Calculated properties

Q: What does r2SCAN with HSE06 band edges give for the silicon vacancy in CdSiAsP in No. 24 (remark: further charges may be stable)?
A: The transition level (4-/3-) above Ev is 1.66 eV and the transition level (4-/3-) below Ec is 0.18 eV.

Task: estimate the r2SCAN with HSE06 band edges result for lithium at the copper position in CuPN2 in No. 122.
Answer: donor level (0/1+) above Ev 0.09 eV and donor level (0/1+) below Ec 3.20 eV

Q: What does r2SCAN+rVV10 with HSE06 band edges give for thulium at the lithium position in LiAl(NH2)4 (lithium aluminium amide) in No. 14 (remark: further charges may be stable; 4f levels left out)?
A: The double donor level (1+/2+) above Ev is 3.32 eV, the double donor level (1+/2+) below Ec is 1.69 eV, the donor level (0/1+) above Ev is 4.72 eV and the donor level (0/1+) below Ec is 0.28 eV.

Q: What does HSE06 give for a hydrogen interstitial in CuAu-ordered Ga0.5Al0.5N in No. 115?
A: The transition level (1-/1+) above Ev is 2.93 eV and the transition level (1-/1+) below Ec is 1.23 eV.